At the r2SCAN level, Mg2Pt9Bi (P4/mmm) shows a volume of 16 Å³ per atom.
At the r2SCAN level, Sc3Au2In (P4/mmm) shows a volume of 20 Å³ per atom.
At the r2SCAN+rVV10 level, C8H16MnN8O6 (P21/c) shows a volume of 9 Å³ per atom.
According to r2SCAN, NiCuGa2 (Pnma) has a volume of 13 Å³ per atom.
At the r2SCAN+U level, V2MoF8 (C2/m) shows a volume of 13 Å³ per atom.
At the r2SCAN level, SrCo6S8 (R-3) shows a volume of 16 Å³ per atom.
At the r2SCAN+U+rVV10 level, K2CdCrCl6 (P21/c) shows a volume of 25 Å³ per atom.
According to r2SCAN+rVV10, CuAs4S3Cl (Pbcm) has a volume of 24 Å³ per atom.
At the r2SCAN+rVV10 level, LaNpCl6 (P-6) shows a volume of 26 Å³ per atom.
According to r2SCAN, KPuVO5 (C2/c) has a volume of 16 Å³ per atom.
According to r2SCAN, Zr3VFe8 (R3m) has a volume of 14 Å³ per atom.
At the r2SCAN level, Ca3Zn4Ga4 (Immm) shows a volume of 20 Å³ per atom.
According to r2SCAN, Y2CuGa (P21/m) has a volume of 23 Å³ per atom.
According to r2SCAN, Ba2AgAu2 (P4/mbm) has a volume of 31 Å³ per atom.
According to r2SCAN+rVV10, Fr2InGaCl6 (Fm-3m) has a volume of 31 Å³ per atom.
At the r2SCAN level, Sr3Ni6Si2P4 (Immm) shows a volume of 17 Å³ per atom.
At the r2SCAN+rVV10 level, CeAuBr6 (C2/m) shows a volume of 33 Å³ per atom.
At the r2SCAN level, Zr2TiGa2 (P4/mbm) shows a volume of 19 Å³ per atom.
According to r2SCAN+rVV10, Ba2La4Sb3N2 (I4/mmm) has a volume of 31 Å³ per atom.
According to r2SCAN, Li2Sn (Cmcm) has a volume of 19 Å³ per atom.
According to r2SCAN+rVV10, LiYI3 (P21/m) has a volume of 34 Å³ per atom.
According to r2SCAN, Tl3Mg2US6 (C2/m) has a volume of 24 Å³ per atom.
According to r2SCAN, BaAg4 (Fmmm) has a volume of 25 Å³ per atom.
At the r2SCAN+U level, MgInVO4 (P4122) shows a volume of 12 Å³ per atom.